Within r2SCAN, AcNF [C2/m] is found to have a heat of formation of -2.63 eV per atom. Within r2SCAN, Pd5Y2Si2 [P4/mmm] is found to have a heat of formation of -0.97 eV per atom. Cr5Rh6Pt [Immm] was studied in r2SCAN, where its heat of formation equals -0.18 eV per atom. Within r2SCAN+rVV10, NpTl2RbCl6 [R3] is found to have a heat of formation of -1.91 eV per atom. CuPd6Ba2P [R-3m] was studied in r2SCAN, where its heat of formation equals -0.55 eV per atom. SnPt5Mn2 [Pbam] was studied in r2SCAN, where its heat of formation equals -0.59 eV per atom. Mo2ZnO4 [P-1] was studied in r2SCAN+U, where its heat of formation equals -1.76 eV per atom. HfFe2B2 [I4/mmm] was studied in r2SCAN, where its heat of formation equals -0.57 eV per atom. GaRhVLi [F-43m] was studied in r2SCAN, where its heat of formation equals -0.49 eV per atom. BaCu2P2O8 [P-1] was studied in r2SCAN, where its heat of formation equals -2.18 eV per atom. Within r2SCAN+rVV10, InK3Rb2I6 [C2/m] is found to have a heat of formation of -1.49 eV per atom. Within r2SCAN, CuZrMg [I4mm] is found to have a heat of formation of -0.03 eV per atom. Within r2SCAN, GaZnCa2 [P4/mmm] is found to have a heat of formation of -0.37 eV per atom. Within r2SCAN+rVV10, C16H8F4I2N2O2 [P-1] is found to have a heat of formation of -0.19 eV per atom. MgK2SiTe4 [I-42m] was studied in r2SCAN+rVV10, where its heat of formation equals -0.88 eV per atom. Within r2SCAN, Ga4CoY [Pmma] is found to have a heat of formation of -0.46 eV per atom. Mg8Pd2Ag [C2/m] was studied in r2SCAN, where its heat of formation equals -0.33 eV per atom. Within r2SCAN, Ga6Ag8Mg [R-3] is found to have a heat of formation of 0.05 eV per atom. Within r2SCAN, AgSrGe2O6 [C2/c] is found to have a heat of formation of -1.75 eV per atom. Within r2SCAN, AlZn5 [P4/mmm] is found to have a heat of formation of 0.03 eV per atom. Ti8PtSn2 [C2/m] was studied in r2SCAN, where its heat of formation equals -0.40 eV per atom. Within r2SCAN+U+rVV10, VPbBr4 [C2/m] is found to have a heat of formation of -1.08 eV per atom. Within r2SCAN, PaKCs2F8 [I-4m2] is found to have a heat of formation of -3.63 eV per atom. Sn2SrSe3 [Pmc2_1] was studied in r2SCAN+rVV10, where its heat of formation equals -1.01 eV per atom. Within r2SCAN, Al7Hf [Fm-3m] is found to have a heat of formation of -0.15 eV per atom. Ag4Ca3Si4 [Immm] was studied in r2SCAN, where its heat of formation equals -0.33 eV per atom. Au6CaSi2 [P4/mmm] was studied in r2SCAN, where its heat of formation equals -0.32 eV per atom. Ru2VZr [Fm-3m] was studied in r2SCAN, where its heat of formation equals -0.41 eV per atom. Within r2SCAN, Ga4AuPt3Ba2 [P-4m2] is found to have a heat of formation of -0.81 eV per atom. Within r2SCAN, Ga3Ni2La5 [Cmcm] is found to have a heat of formation of -0.53 eV per atom. Within r2SCAN, Sn4Au2Ir [C2/m] is found to have a heat of formation of -0.17 eV per atom. Within r2SCAN, Co9Nb2Sc [R-3m] is found to have a heat of formation of -0.07 eV per atom.